DFT results

Experiment gives SiSe2 (phase not stated) a band gap of 2.4 eV. At the G0W0@PBE level, orthorhombic silicon diselenide (cell and ions relaxed in r2SCAN+rVV10) shows a calculated band gap of 3.30 eV.

At the vdW-DF2 level, orthorhombic ScSI (#59) shows a calculated band gap of 1.74 eV.